Rh substituting for Nb in Nb3Ir (space group Pm-3n) (1 in 24) was studied in r2SCAN meta-GGA, where its substitution energy E_sub equals 0.20 eV. Within SCAN+rVV10, iodine on the sulfur site (I_S) (site 2 of 6) in W3NbS6Te2 (space group P3m1) (1 out of 18) is found to have a DOS within ~0.4 eV of EF of 0.217 states/eV per atom. Within r2SCAN+rVV10, the (100) surface plane of Ag2NaCl3 (space group I4/mmm) (7.8 Å thick film) is found to have an ionization potential (IP) of 5.65 eV. The (010) surface plane of Ga4Sr3 (space group Immm) (11.8 Å thick film) was studied in HSE06 hybrid DFT, where its DOS within ~0.2 eV of EF equals 0.560 states/eV per atom. Within r2SCAN meta-GGA, a neutral platinum-on-rhodium antisite defect (Pt_Rh) in PtRhV2 (space group Cmmm) (32-atom host supercell) is found to have a DOS within ~0.4 eV of EF of 0.820 states/eV per atom. A neutral La vacancy in LaMnO3 (space group Pnma) (40-atom cell) was studied in r2SCAN meta-GGA, where its net spin magnetisation per cell equals 29 μB and its largest atomic spin magnetic moment equals 3.286 μB. Within DFT-LDA, the (110) surface of CoNiCuAl (space group F-43m) (7.9 Å film) is found to have a DOS within ~0.2 eV of EF of 1.050 states/eV per atom, a near-EF spin polarization of -34.85 % and a largest atomic spin magnetic moment of 0.591 μB. Thallium on the mercury site (Tl_Hg) in wurtz-stannite HgCu2SiS4 (1 out of 4) was studied in r2SCAN meta-GGA, where its length of lattice vector a equals 7.731 Å, its unit-cell parameter b equals 6.426 Å, its unit-cell parameter c equals 6.285 Å, its average of the 4 shortest interatomic distances from the doping site equals 2.783 Å and its relative change in volume per atom equals 1.554 %.